First-principles data

A Ga-on-Al substitution (GaAl) (next to 8 Al, 1 Nb and 3 Ti) in TiNbAl₆ (space group C2/m, monoclinic) (substituted fraction x = 1/18) was studied in r2SCAN, where its lattice parameter a equals 9.399 Å, its unit-cell parameter b equals 3.820 Å, its unit-cell edge length c equals 7.653 Å, its average bond length at the dopant site (12 nearest neighbors) equals 2.815 Å and its lattice volume change on a per-atom basis equals -0.211 %. Within PBEsol, HfTaCN (space group P1, triclinic) is found to have a lattice parameter a of 3.098 Å, a unit-cell parameter b of 5.395 Å and a unit-cell edge length c of 8.205 Å.